Calculated properties

ordered Sn$_{2.5}$Si$_{0.5}$C$_2$ (R3m), under an applied pressure of 8 GPa / r2SCAN+rVV10 / change in volume -8.126 %